{"formula": "tetragonal PuTlF4", "sg": "P4/mmm, No. 123", "xc": "r²SCAN+U", "Tl 6s electron count per atom (filled states)": 1.8, "occupied Tl 6s band center relative to the valence band maximum [eV]": -4.21, "Tl 6p electron count per atom (filled states)": 0.4, "occupied Tl 6p band center relative to the valence band maximum [eV]": -5.54, "Pu 6d electron count per atom (filled states)": 0.9, "occupied Pu 6d band center relative to the valence band maximum [eV]": -6.00}
{"formula": "La12Ni5In", "sg": "Immm", "xc": "r2SCAN", "La 5d electron count per atom (filled states)": 2.3, "lanthanum 5d band centre (filled states only, Fermi level at zero) [eV]": -1.50, "La 4f electron count per atom (filled states)": 0.2, "lanthanum 4f band centre (filled states only, Fermi level at zero) [eV]": -1.37, "Ni 3d electron count per atom (filled states)": 8.8, "nickel 3d band centre (filled states only, Fermi level at zero) [eV]": -2.15}
{"formula": "monoclinic AcCH", "sg": "C2/m, No. 12", "xc": "r2SCAN", "H 1s electron count per atom (filled states)": 1.1, "hydrogen 1s band centre (filled states only, Fermi level at zero) [eV]": -4.05}
{"formula": "monoclinic ZnAu2Pd2", "sg": "C2/m, No. 12", "xc": "r2SCAN", "Pd 4d electron count per atom (filled states)": 9.5, "palladium 4d band centre (filled states only, Fermi level at zero) [eV]": -2.51, "Au 5d electron count per atom (filled states)": 9.7, "gold 5d band centre (filled states only, Fermi level at zero) [eV]": -4.49, "Zn 3d electron count per atom (filled states)": 10, "zinc 3d band centre (filled states only, Fermi level at zero) [eV]": -7.43}
{"formula": "tetragonal Rh5Sc4Y", "sg": "P4/mmm, No. 123", "xc": "r2SCAN", "Y 4d electron count per atom (filled states)": 2.1, "yttrium 4d band centre (filled states only, Fermi level at zero) [eV]": -2.68, "Sc 3d electron count per atom (filled states)": 1.8, "scandium 3d band centre (filled states only, Fermi level at zero) [eV]": -2.69, "Rh 4d electron count per atom (filled states)": 8.4, "rhodium 4d band centre (filled states only, Fermi level at zero) [eV]": -2.84}
{"formula": "cubic HeAs2O3", "sg": "Fd-3m, No. 227", "xc": "r²SCAN+rVV10", "As 4s electron count per atom (filled states)": 1.4, "occupied As 4s band center relative to the valence band maximum [eV]": -6.42, "As 4p electron count per atom (filled states)": 1.7, "occupied As 4p band center relative to the valence band maximum [eV]": -3.03, "O 2p electron count per atom (filled states)": 5.0, "occupied O 2p band center relative to the valence band maximum [eV]": -2.73}
{"formula": "triclinic Fe2K3Cl8", "sg": "P-1, No. 2", "xc": "r²SCAN+U+rVV10", "K 3p electron count per atom (filled states)": 6.0, "potassium 3p band centre (filled states only, Fermi level at zero) [eV]": -13.16, "Fe 3d electron count per atom (filled states)": 6.0, "iron 3d band centre (filled states only, Fermi level at zero) [eV]": -5.62, "Cl 3p electron count per atom (filled states)": 5.7, "chlorine 3p band centre (filled states only, Fermi level at zero) [eV]": -3.05}
{"formula": "rhombohedral Ag6AsF12", "sg": "R-3, No. 148", "xc": "r2SCAN", "F 2p electron count per atom (filled states)": 5.5, "fluorine 2p band centre (filled states only, Fermi level at zero) [eV]": -4.84}